{"compound": "cubic Mo1 V3", "space_group": "#225", "system": "substitutional Ti impurity at the Mo site (Ti(Mo)), 1 in 8", "method": "DFT (PBEsol)", "D(E) averaged from about 0.4 eV below to about 0.4 eV above E_F [states/eV per atom]": 1.398}
{"compound": "tetragonal Ge2 Nb1 Ru3(110) slab", "space_group": "#123", "system": "10.6 Å film", "method": "TASK", "WF [eV]": 4.1}
{"compound": "triclinic Bi1 Se4 Te1", "space_group": "#2", "system": "two-dimensional crystal, 3 layers", "method": "HSEsol", "D(E) averaged from about 0.2 eV below to about 0.2 eV above E_F [states/eV per atom]": 0.488}
{"compound": "rhombohedral Cu1 Ni2 Pd1 Sc4", "space_group": "#166", "system": "substitutional Zn impurity at the Pd site (ZnPd), 1 in 4", "method": "r2SCAN meta-GGA", "a [angstrom]": 4.538, "lattice parameter c [angstrom]": 22.25, "average bond length at the dopant site (8 nearest neighbors) [angstrom]": 2.800, "change in average atomic volume [%]": 0.042}
{"compound": "Sr4Mg3", "space_group": "I4/mmm", "method": "DFT-LDA", "V/N [Å3/atom]": 36}
{"compound": "monoclinic ordered Cd0.8Zn0.2Se0.2Te0.8", "space_group": "#8", "system": "neutral Te vacancy (VTe) (site 2 of 4), 30-atom cell, from the pure elements", "method": "optB86b-vdW", "remark": "doubtful: it includes the strain energy of another functional's geometry", "defect formation energy [eV]": 2.3}
{"compound": "trigonal Mo1 N1", "space_group": "#156", "method": "optPBE-vdW", "D(E) averaged from about 0.4 eV below to about 0.4 eV above E_F [states/eV per atom]": 0.575}
{"compound": "orthorhombic As1 Ga1 In1 N1(110) slab", "space_group": "#26", "system": "13.2 Å film", "method": "r2SCAN meta-GGA", "IP [eV]": 5.3}
{"compound": "triclinic As2 Nb5 P4 Ta1", "space_group": "#1", "system": "neutral P vacancy (VP) (site 3 of 4), 48-atom cell", "method": "r2SCAN meta-GGA", "average outward relaxation of the first-neighbor shell around the defect [angstrom]": 0.042, "largest host-atom relaxation distance [angstrom]": 0.087}
{"compound": "Ca1 Mg1 Sb2", "system": "(100)-cut slab, about 9 Å thick ({100} on the underlying tetragonal axes), with Li for the outermost Mg", "method": "HSE06 hybrid DFT", "computed bandgap energy [eV]": 0.0}
{"compound": "orthorhombic ordered LaPdSi0.5Ge1.5", "space_group": "#38", "method": "r2SCAN meta-GGA", "V/N [Å3/atom]": 21}
{"compound": "tetragonal In5 N1 P4", "space_group": "#82", "method": "HSE06 hybrid DFT", "computed widest DOS gap near the Fermi level E_F [eV]": 0.932, "computed gap between the highest occupied and lowest unoccupied levels [eV]": 0.932}